Calculated properties

At the G0W0@ωB97X-D3(BJ)//ωB97X-D3(BJ) level, gaseous Ru(CO)3(NCMe) (name: (acetonitrile)tricarbonylruthenium) (remark: not checked against measurements) shows a binding energy of occupied level 13 counted down from the HOMO, degenerate levels counted once of 18.0 eV, a binding energy of occupied level 14 counted down from the HOMO, degenerate levels counted once of 18.2 eV, a binding energy of occupied level 15 counted down from the HOMO, degenerate levels counted once of 18.5 eV, a binding energy of occupied level 16 counted down from the HOMO, degenerate levels counted once of 26.0 eV, a binding energy of occupied level 17 counted down from the HOMO, degenerate levels counted once of 30.0 eV and a binding energy of occupied level 18 counted down from the HOMO, degenerate levels counted once of 33.7 eV.

According to LAK on r²SCAN geometries, an O atom (bonded to 3 Ga and 1 Zn; 2.91 Å from the defect) at interstitial H (charge -1; as a hydroxyl; nearest metals Ga at 2.4 Å, Ga at 2.6 Å, Ga at 2.8 Å, Ga at 2.9 Å and Ga at 3.1 Å) in amorphous Ga-Zn mixed oxide with a molar Ga-to-Zn ratio of 2:1 (remark: such values missed their lab check; a learned potential made the glass; metals trap two of the electrons) has a nuclear quadrupole coupling constant C_Q of ¹⁷O of 4.77 MHz.

At the r²SCAN+rVV10 level, a loss peak (mostly the antisymmetric C-H stretch of CH2 bonded to two C) in the infrared difference spectrum (after less before, reacting groups only, field normal to the surface, 20 cm-1 line width) of the step O-H* + O-Si(nPr)Cl2* → (O)2Si(nPr)Cl* + HCl (earlier: Si(nPr)Cl3 binds at O-H and loses Cl as HCl) on amorphous SiO$_{2}$ with 4.1 OH/nm² (1.5 nm² cell) (remark: not checked against measurements; one small patch, and a learned potential made the glass; the product may have lower forms) shows a magnitude of the negative IR difference peak per cell, as the intensity of one line of equal height of 4.9 km/mol.

At the RPBE on r²SCAN geometries level, the P recoil in GaP [#216] (bonded to 4 Ga, 144-atom cell at 0 K, kicked about 3° off [100], 52° from pointing at a bonded neighbour, on a line that passes 1.8 Å from the Ga atom 4.2 Å ahead, one trajectory after a recoil of 13.1 eV) (remark: not checked against measurements) shows a maximum potential energy along the trajectory relative to the perfect crystal of 10.40 eV.